Simulation summary

| formula | space group | system | functional | remark | result |
|---|---|---|---|---|---|
| amorphous ternary oxide containing indium and gallium in a mole ratio of 1 to 5 | - | O atom (neighbours Ga at 1.78 Å (which has 3 O), In at 2.05 Å (5 O), In at 2.14 Å (6 O); 3.09 Å from the defect) at an O vacancy (charge +1; the missing O was bonded to 3 Ga; nearest metals Ga at 1.9 Å, Ga at 2.0 Å, Ga at 2.4 Å, Ga at 2.9 Å and In at 3.7 Å) | r2SCAN | a learned potential made the glass; this form is never the stable one in HSE06 | atomic s spin population ρs in the PAW sphere 0.003 electrons; np↑ − np↓ within the atomic PAW sphere 0.043 electrons |
| InP | - | oxygen–oxygen defect pair (O_P–O_P), charge +1, spin 1/2, about Cs symmetry, nucleus: O with 3 In at 2.21 Å, part of the defect, 3.05 Å from the atom with the most spin | DD-PBE0 on HSE06 geometries | this charge is never the stable one | isotropic hyperfine parameter a for ¹⁷O -45.0 MHz; electron–nuclear dipolar coupling constant T for ¹⁷O (A∥ = A_iso + 2T) -5.31 MHz; electric quadrupole interaction constant eQV_zz/h of O-17 4.89 MHz; net spin within the atom's Voronoi cell 0.054 electrons |
| OH-terminated amorphous HfO2 (6.7 OH nm⁻²) | - | band of the torsion of OH bonded to Hf (mixed with the antisymmetric Hf-O stretch of OH bonded to two Hf; the lower in wavenumber of 2 such; one mode per cell), supercell cross-section 1.2 nm² | PBEsol | not checked against measurements; one small patch, and a learned potential made the glass; less sure, as it couples to atoms that were held; rough, from few k-points | infrared intensity per cell, sum of the two in-plane polarizations 85 km/mol |
| interstitially incorporated In in amorphous La2Si2O7 | - | q = +1, cell-to-cell mean | r2SCAN | a learned potential made the glass | In Bader charge, initial configuration of migration 0.82 e; net spin moment at the start of migration 0.0 μB; nearest-neighbor distance of In in the initial state of migration 2.24 Å; strain energy of the glass in the initial state of migration 2.00 eV |
| the aqueous equilibrium [ReO3(OH)(H2O)] + C6H6O2 ⇌ [ReO3(C6H5O2)(H2O)] + H2O | - | ligand, in any protonation state: catecholate | DLPNO-CCSD(T)/CBS//B3LYP-D4 plus ωB97M-V/SMD solvation with no outer waters | not checked against measurements, and ωB97M-V/SMD's mean absolute error on binding constants is 9.3 log units | logarithm of the equilibrium constant (log_10 K) at 25 °C -1.2 |
| hydroxylated MgO(111) at a bridging-OH coverage of 13.1 per nm² | - | band of the O-H stretch of hydrogen-bonded OH bonded to three Mg (the higher in wavenumber of 2 such; one mode per cell) at the reacting site after the step O-H* + Hf(NMe2)4 → O-Hf(NMe2)3* + HNMe2, supercell cross-section 0.9 nm² | rev-vdW-DF2 | the product may have lower forms | average length of the bonds undergoing the stretching vibration 0.981 Å |
| Mg2Pd | Fd-3m | r2SCAN structure | r2SCAN with spin–orbit coupling | - | average Fermi velocity 6.39 ×10⁵ m/s |
| interstitial H near SiO2 on Si-strained Si0.5Ge0.5(001) | - | on the a-SiO2 side, 1.8 Å from interface 1, bonds to Si: 1 at charge +1, 1 at charge -1 | HSE06 | one site in one model; this method missed its lab check | effective correlation energy U (negative for negative-U behavior), charge state 0 0.57 eV |
| amorphous ternary oxide containing indium and gallium in a mole ratio of 1 to 1 | - | In atom (bonded to 5 O and 1 H; to 5 O without the defect; 2.02 Å from the defect) at interstitial H (charge -1; as H on metal; nearest metals In at 1.8 Å, In at 2.0 Å, Ga at 3.1 Å, Ga at 3.5 Å and Ga at 3.7 Å) | r2SCAN | such values missed their lab check, which had only other elements; a learned potential made the glass; usually not the lowest form at this charge | C_Q(¹¹⁵In) 222 MHz; electric field gradient asymmetry parameter 0.78 |
| interstitially incorporated P in amorphous Cu50Zr50 | - | geometry-optimized from the largest cavities, site average | RPBE on r2SCAN geometries | not checked against measurements; a learned potential made the glass; some hops end in hardly any well | solution energy at the easiest hop's saddle against bulk P -1.23 eV |
| added nickel atom in borosilicate glass with B:Si = 4:15 | - | total cell charge +1, mean over cells of the lowest-energy site | r2SCAN | the glass is a bond-switching model | QB(Ni) 0.76 e; spin moment of the whole cell (N↑ − N↓) 1 μB |
| AlN | - | titanium–lithium defect pair (Ti_Al–Li_Al), charge -1, atom: N with 1 Ti at 1.83 Å, 2 Al at 1.86 Å and 1 Li at 2.12 Å, 1.8 Å from the defect | PBEsol ΔSCF on r2SCAN geometries | such values missed their lab check | N 1s core-electron binding energy shift (ΔCEBE) relative to the pristine lattice -0.85 eV |
| a single Pd adatom at a close-packed step of Ir(100) | - | - | PBEsol | the same calculation in r2SCAN+rVV10 missed its lab check on metal adatoms | adsorption energy of the adatom attached to the step from the lower terrace, free-atom reference (negative = bound) -4.998 eV |
| α-AlF3(01-12) at its sixfold site | - | ligand transfer F* + AlCl(CH3)2 → CH3* + AlFCl(CH3), which hands CH3 to a top Al atom (originally bonded to 6 F; already with 2 CH3 in place of as many F), 1.92 nm² cell | rev-vdW-DF2//r2SCAN+rVV10 | not checked against measurements | binding energy of the reactant on the surface before reaction (negative if bound) -1.81 eV |
| PtAl2 | Fm-3m, no. 225 | vacancy-assisted magnesium migration, replacing aluminum, with an aluminum-site vacancy as its partner | PBEsol on r2SCAN geometries | not checked against measurements | impurity–vacancy binding energy (positive if attractive) 0.07 eV |
| GaAs | - | silicon–arsenic defect pair (Si_Ga–As_Ga), charge +1, Cs symmetry, local vibrational mode: the highest of 3, mainly a stretch of As-Si | PBEsol at r2SCAN's lattice | the cell may be too small | harmonic mode frequency ω (64-site supercell, Brillouin zone sampled at one point) 385 cm-1 |
| GaSb | F-43m, no. 216 | P_Sb at the Sb core of the 90° Shockley partial dislocation, Burgers vector 1/6⟨112⟩, line along ⟨110⟩, glide plane (111), core structure: glide set, with the double-period reconstruction, one defect per 17.3 Å of line | r2SCAN | this method missed its lab check in Si | defect–dislocation interaction energy at defect charge q = 0, with attraction counted as positive 0.39 eV |
| Ni(CO)2 adsorbate on NiAl(100), Al-terminated | - | - | r2SCAN+rVV10//rev-vdW-DF2 | the same calculation in rev-vdW-DF2 missed its lab check | ΔE_form (ref. Ni(s), CH4(g), H2O(g), H2(g)) 2.05 eV |
| rutile GeO2 | P42/mnm | interstitial Br, in the lowest form on its migration path | r2SCAN | not checked against measurements | relaxation volume in charge state +1 with the Fermi level at the valence band maximum 25.9 Å³; relaxation volume at charge +1, Fermi level at the bottom of the conduction band 34.1 Å³ |
| HfN | Fm-3m, no. 225 | Cu replacing Hf at the metal-centered coherent twin boundary (cations on the twin plane), (111), | PBEsol on r2SCAN geometries | not checked against measurements; the reference site may not be converged; a lower structure may be missing | segregation energy at the site closest to the fault plane (negative = bound) 0.692 eV; segregation energy at the lowest-energy site near the fault (negative = bound) 0.073 eV |
| amorphous 2:1:3 indium-gallium-zinc oxide | - | In atom (bonded to 6 O; to 5 O without the defect; 3.19 Å from the defect) at interstitial H (charge +1; as a hydroxyl; nearest metals Zn at 2.4 Å, Zn at 2.5 Å, Zn at 2.6 Å, Ga at 2.9 Å and Zn at 3.2 Å) | r2SCAN | such values missed their lab check, which had only other elements; a learned potential made the glass; includes a lasting rearrangement of the glass | C_Q(¹¹⁵In) 254 MHz; electric field gradient asymmetry parameter 0.19 |
| AlCl3 adsorbed on Al-terminated Al3Ta(110) precovered with 8.6 CH3O per nm² | - | 1.4 nm² cell | rev-vdW-DF2 | the surface itself rearranges; the layer rearranges into a lower form than its reference; it may split as it lands | aluminum–chlorine bond length in the adsorbate 2.10 Å |
| amorphous 1:3:2 indium-gallium-zinc oxide | - | O atom (of those within 4 Å) whose 1s level changes most at an O vacancy (charge +2) | r2SCAN | such values missed their lab check; a learned potential made the glass; some sites include a lasting rearrangement of the glass | ¹⁷O C_Q magnitude (mean of the 5 sites with 1 In and 2 Ga neighbors) 5.86 MHz; mean ¹⁷O abs(C_Q), 6 sites bonded to 1 In, 2 Ga and 1 Zn 2.67 MHz; mean ¹⁷O abs(C_Q), 3 sites bonded to 1 In, 1 Ga and 1 Zn 5.50 MHz; mean ¹⁷O abs(C_Q), 3 sites bonded to 1 In, 1 Ga and 2 Zn 3.07 MHz |
| TiSi2 | Fddd, no. 70 | randomly distributed S_Si substitutional defects, Si-site fraction 9%, overall site fraction 6.2/100, no phonons, direction-averaged | PBEsol + Kubo-Greenwood | over 15% unsure, as the sampled cells differ; the extrapolation to zero broadening is over 20% unsure | ρ_res 40.6 uOhm cm; ratio of residual resistivity ρ0 to defect content 6.6 μΩ cm per % of sites |